{"formula": "one N atom replacing one O atom in a-InGaZnO4 at a reduced density of 5.53 g/cm³", "case": "on O site, pre-defect bond distances 1.98 Å to Zn and 2.15/2.40/2.40 Å to In", "xc": "HISS", "remark": "a learned potential made the glass; not checked against measurements, and a related check on crystals missed; a single hole may be bound too weakly; one site in one model", "transition level below conduction band (+1/0) [eV]": 0.22, "transition level below conduction band (0/-1) [eV]": 0.81, "transition level above valence band (+1/0) [eV]": 3.22, "transition level above valence band (0/-1) [eV]": 2.64}
{"formula": "substitutional Ru impurity at a lattice site 3.0 Å beneath the (100) surface of Mo", "xc": "rev-vdW-DF2", "remark": "this method missed its lab check on pure metals", "substitution energy (Ru taken from solid Ru, Mo returned to solid Mo) [eV]": 0.61, "segregation energy (from the like site 4.6 Å deep, negative if this site is favored) [eV]": 0.21}